Computed values

Formula; Symmetry; Case; Functional; Result
Ca₂ZnAs₂; Cmc2₁; -; r2SCAN meta-GGA; polaron mass for holes 0.49 m_0
C₁₆H₁₂CoN₈; P1̄; -; r2SCAN+rVV10; "electron occupation of the 3d subshell per cobalt atom 7.2; occupied Co 3d band center relative to the valence band maximum -2.04 eV; electron occupation of the 2p subshell per carbon atom 2.6; occupied C 2p band center relative to the valence band maximum -5.36 eV; electron occupation of the 2p subshell per nitrogen atom 3.6; occupied N 2p band center relative to the valence band maximum -5.01 eV"
Fddd Sc2Se3(001) on Cmcm TlI(001); -; -; r2SCAN+rVV10 with HSE06 band edges; electron barrier from the substrate into the film -0.19 eV
CsI₂; I4/mmm; -; r2SCAN+rVV10 shifted to the HSE06 gap; real part of the complex refractive index at 589 nm 3.34
Sr2Au2Bi3; C2/m; 197Au Mössbauer spectrum; r2SCAN+rVV10; "quadrupole splitting ΔEQ of Au 0.55 mm/s; electric field gradient Vzz at Au 4.79 ×10²¹ V/m²; electric field gradient asymmetry η at the gold nucleus 0.71"
Hg2CdSe2S; Cmc21; -; r2SCAN+rVV10; "electric field gradient Vzz at Hg -3.31 ×10²¹ V/m²; electric field gradient asymmetry η at the mercury nucleus 0.65; absolute value of the nuclear quadrupole coupling constant of mercury 31.0 MHz; highest zero-field quadrupole resonance frequency of the Hg nuclei 16.5 MHz"
TaNbPtAu; P4mm; 197Au Mössbauer effect; r2SCAN meta-GGA; "quadrupole splitting ΔEQ of Au -0.70 mm/s; electric field gradient Vzz at Au -6.64 ×10²¹ V/m²; electric field gradient asymmetry η at the gold nucleus 0.00"
Mg₂Rh₂IrZn₅; P4/mbm; 193Ir Mössbauer effect; r2SCAN meta-GGA; "quadrupole splitting ΔEQ of Ir 0.62 mm/s; electric field gradient Vzz at Ir 4.02 ×10²¹ V/m²; electric field gradient asymmetry η at the iridium nucleus 0.00"